| crystal | symmetry | case | method | remark | result |
|---|---|---|---|---|---|
| Ti₂Nb₂CN₃ | Pmmm, #47 | (100) in-plane biaxial strain of +2% | revTPSS | doubtful: the k-mesh, or the interpolation on it, may be too coarse | electronic density of states near the Fermi level (within about 0.2 eV) 0.397 states/eV per atom |
| Mo4Re | C2/m | +1% biaxial strain in the (001) plane, other dimensions held | LAK | - | electronic density of states near the Fermi level (within about 0.2 eV) 0.719 states/eV per atom |
| corundum-type Ti₂O₃ | - | (10-10) in-plane biaxial strain of -0.5% | GFN1-xTB (tight binding) | - | electronic density of states near the Fermi level (within about 0.2 eV) 1.774 states/eV per atom; E_strained − E_unstrained 0.118 meV/atom; average in-plane stress (tensile positive) -1.074 GPa |
| CsScBr3 | P63/mmc | - | GGA-PBE | - | electronic density of states near the Fermi level (within about 0.2 eV) 0.439 states/eV per atom |
| La₂WTe₆ | R-3, #148 | 1.5 GPa | GGA-PBEsol | - | electronic density of states near the Fermi level (within about 0.2 eV) 0.700 states/eV per atom |
| FeSi-type RhSn | - | - | GGA-PBEsol | doubtful | electronic density of states near the Fermi level (within about 0.2 eV) 0.249 states/eV per atom |
| MoTiNiAl₆ | P2, #3 | 7.5 GPa | GGA-PBE | - | electronic density of states near the Fermi level (within about 0.2 eV) 0.576 states/eV per atom |
| CoNiSn₈ | C222, #21 | - | GGA-PBEsol | - | electronic density of states near the Fermi level (within about 0.2 eV) 0.494 states/eV per atom |
| FeCuSbAs | P3m1, #156 | - | GGA-PBEsol | - | electronic density of states near the Fermi level (within about 0.2 eV) 0.677 states/eV per atom; average Fermi velocity 3.552 10⁵ m/s |
| MgSiS₃ | - | 2D sheet | DFT-LDA | - | electronic density of states near the Fermi level (within about 0.2 eV) 0.301 states/eV per atom |
| D022 TaAl3 | I4/mmm | at 8 GPa | GGA-PBE | - | electronic density of states near the Fermi level (within about 0.2 eV) 0.146 states/eV per atom |
| TiPtSe₄ | P2/m, #10 | - | PBE+D3(BJ) | - | electronic density of states near the Fermi level (within about 0.2 eV) 0.269 states/eV per atom |
| CuSe | Fm-3m, #225 | - | PBEsol+D3(BJ) | - | electronic density of states near the Fermi level (within about 0.2 eV) 0.518 states/eV per atom; average Fermi velocity 8.294 10⁵ m/s |
| VMo₂S₃Se₃ | P3m1, #156 | - | LAK | - | electronic density of states near the Fermi level (within about 0.2 eV) 0.120 states/eV per atom; near-EF spin polarization -57.34 %; max. atomic spin moment ms 0.972 μ_B |
| Lu | P6₃/mmc, #194 | - | GGA-PBEsol | - | electronic density of states near the Fermi level (within about 0.2 eV) 1.626 states/eV per atom |
| ZrTiSi4 | F222 | +4.5% shear strain between [100] and [010] | GGA-PBE | - | electronic density of states near the Fermi level (within about 0.2 eV) 0.354 states/eV per atom; E_strained − E_unstrained 9.435 meV/atom; shear stress 4.325 GPa |
| Ti₂CoAl₃ | P4mm, #99 | 5 GPa | WC | - | electronic density of states near the Fermi level (within about 0.2 eV) 0.775 states/eV per atom |
| ZnSbAsO | P4/nmm | at 12 GPa | DFT-LDA | - | electronic density of states near the Fermi level (within about 0.2 eV) 0.059 states/eV per atom |
| hcp Al | P6₃/mmc, #194 | - | rSCAN | - | electronic density of states near the Fermi level (within about 0.2 eV) 0.383 states/eV per atom; average Fermi velocity 15.40 10⁵ m/s |
| Zr₂RhGa | Pmmm, #47 | - | GGA-PBEsol | - | electronic density of states near the Fermi level (within about 0.2 eV) 0.892 states/eV per atom; average Fermi velocity 3.631 10⁵ m/s |
| TaReS₂Te₂ | P-6m2, #187 | - | r2SCAN+D3(BJ) | - | electronic density of states near the Fermi level (within about 0.2 eV) 0.732 states/eV per atom |
| TlGeN₂ | P6₃/mmc, #194 | - | GGA-PBEsol | - | electronic density of states near the Fermi level (within about 0.2 eV) 0.344 states/eV per atom |
| Li2AgHF2 | P-3m1 | -1.5% biaxial strain in the (0001) plane | GGA-PBEsol | - | electronic density of states near the Fermi level (within about 0.2 eV) 0.089 states/eV per atom; E_strained − E_unstrained 1.786 meV/atom; average in-plane stress (tensile positive) -1.967 GPa |
| SrGa₂ | P6/mmm, #191 | - | r²SCAN | - | electronic density of states near the Fermi level (within about 0.2 eV) 0.384 states/eV per atom; average Fermi velocity 6.091 10⁵ m/s |